CuHgPS₄ (space group #33)
functional: DFT-r2SCAN
net spin moment: 0.00 μB per atom

Al₄Cr₁₀O₂₁ (space group #146)
functional: DFT-HSE06
remark: the magnetic order is undecided
net spin moment: 0.00 μB per atom